Simulation summary

| Crystal | System | Theory | Remark | E(TS) − E(adsorbed reactants) [eV] | Transition-state energy relative to the separated reactants [eV] | ΔE‡_rev [eV] |
|---|---|---|---|---|---|---|
| β-Si₃N₄(0001) with surface group densities of 6.0 nm⁻² for NH₂ and 6.0 nm⁻² for NH | etch step (*N)2(*NH)SiF + NH3(g) → (*N)2SiF(NH2)···*NH2 (NH3 adding across the Si-N back bond (to *NH)), 1.50 nm² surface cell | r²SCAN+rVV10 | this method missed its lab check on barriers; a higher saddle may lie on the way | 2.25 | 1.91 | 0.63 |